SevenNet-0 (machine-learned potential) gives RbCuVN₂ (rubidium copper vanadium nitride) (P-4m2, tetragonal) a lowest optical phonon at the zone centre (negative if imaginary) of -138.7 cm⁻¹. DFT (PBEsol) predicts that Hf3ZrN4 (Pm-3m) has a lowest optical phonon at the zone centre (negative if imaginary) of 147.8 cm⁻¹. PET-OMat-S (machine-learned potential) gives BeCo₃O₄ (beryllium cobalt oxide) (I-42m, tetragonal) (remark: not the ground state) a lowest optical phonon at the zone centre (negative if imaginary) of 168.4 cm⁻¹. SevenNet-0 (machine-learned potential) predicts that Ba₂TiNbO₆ (barium titanium niobium oxide) (P-3m1, trigonal) has a lowest optical phonon at the zone centre (negative if imaginary) of -81.20 cm⁻¹. r2SCAN+D3(BJ)-ATM gives tungsten disulfide (P6₃/mmc, hexagonal) (+2% biaxial strain in the (0001) plane) a lowest optical phonon at the zone centre (negative if imaginary) of 23.11 cm⁻¹. DFT (PBE) gives ZrTiO4 (P21212) (-0.5% biaxial strain in the (010) plane) a lowest optical phonon at the zone centre (negative if imaginary) of 86.17 cm⁻¹, a mean electronic relative permittivity of 6.242 and a long-wavelength refractive index (mean over directions) of 2.498. Experiment gives ZrTiO4 (Pbcn) a refractive index of 2.2 (film, at 500 nm). DFT (r2SCAN) predicts that InBPAs (Pmm2, orthorhombic) has a lowest optical phonon at the zone centre (negative if imaginary) of 90.28 cm⁻¹. PET-OMat-S (machine-learned potential) predicts that CuHfTiP₃ (copper hafnium titanium phosphide) (Pmm2, orthorhombic) has a lowest optical phonon at the zone centre (negative if imaginary) of 63.51 cm⁻¹. DFT (PBEsol) gives intermetallic MoRu (P-6m2, hexagonal) (-1.2% biaxial strain in the (0001) plane) a lowest optical phonon at the zone centre (negative if imaginary) of 142.9 cm⁻¹. PET-MAD-S 1.6 (machine-learned potential) gives ordered KCl₀.₂₅Br₀.₇₅ (Cmmm, orthorhombic) a lowest optical phonon at the zone centre (negative if imaginary) of -50.60 cm⁻¹. bond-order (force field) gives wurtzite GaAs (P63mc) a lowest optical phonon at the zone centre (negative if imaginary) of 93.54 cm⁻¹. MACE-MPA-0 (machine-learned potential) predicts that Sn3SiO8 (R-3) has a lowest optical phonon at the zone centre (negative if imaginary) of 88.64 cm⁻¹. r2SCAN+D3(BJ) predicts that Na₂Ag₂SeTe (P4mm, tetragonal) has a lowest optical phonon at the zone centre (negative if imaginary) of 52.27 cm⁻¹. PET-MAD-S 1.6 (machine-learned potential) gives InAl2N3 (I-4m2) a lowest optical phonon at the zone centre (negative if imaginary) of 164.9 cm⁻¹. RPBE gives Al₃As₂Sb (P3m1, trigonal) a lowest optical phonon at the zone centre (negative if imaginary) of 56.66 cm⁻¹. DFT (r2SCAN) gives cubic strontium fluoride (Fm-3m, cubic) (+1% biaxial strain in the (110) plane, other dimensions held) a lowest optical phonon at the zone centre (negative if imaginary) of 206.6 cm⁻¹ and a mean electronic relative permittivity of 2.146. In experiments on unstrained SrF2 (fluorite, Fm-3m), the electronic permittivity is 2.08. DFT (PBEsol) predicts that MgCd₂SeTe₂ (P3m1, trigonal) (-0.8% uniaxial strain along [1-100]) has a lowest optical phonon at the zone centre (negative if imaginary) of 27.11 cm⁻¹. PET-OMat-S (machine-learned potential) gives ordered Ge₂.₅Sn₀.₅N₄ (Pm, monoclinic) a lowest optical phonon at the zone centre (negative if imaginary) of 88.14 cm⁻¹. DFT (PBEsol) gives InAgO (P4/mmm) a lowest optical phonon at the zone centre (negative if imaginary) of -81.27 cm⁻¹. PET-OMat-S (machine-learned potential) gives HgZnTe2 (P-4m2) (-3% biaxial strain in the (110) plane) a lowest optical phonon at the zone centre (negative if imaginary) of 28.79 cm⁻¹. SevenNet-l3i5 (machine-learned potential) gives SrHfO3 (R3m) (at 5 GPa) (remark: doubtful) a lowest optical phonon at the zone centre (negative if imaginary) of 35.01 cm⁻¹. DFT (PBE) predicts that titanium dioxide (Fd-3m, cubic) has a lowest optical phonon at the zone centre (negative if imaginary) of 29.96 cm⁻¹, a mean electronic relative permittivity of 3.224, a long-wavelength refractive index (mean over directions) of 1.796 and a birefringence (extraordinary less ordinary index) of 0.000. As measured, TiO2 (phase not stated) has a refractive index of 2.56 and a size of the birefringence of 0.287 (single crystal). As measured, TiO2 (rutile, P42/mnm) has an electronic permittivity of 7.37 (weighted mean over directions). SevenNet-0 (machine-learned potential) gives intermetallic ZrTi₂ (P6/mmm, hexagonal) (+0.5% biaxial strain in the (0001) plane) a lowest optical phonon at the zone centre (negative if imaginary) of -57.12 cm⁻¹. DFT (PBEsol) predicts that Sc₅GaN₆ (scandium gallium nitride) (P-6m2, hexagonal) has a lowest optical phonon at the zone centre (negative if imaginary) of 126.5 cm⁻¹, a mean electronic relative permittivity of 7.698 and a long-wavelength refractive index (mean over directions) of 2.775.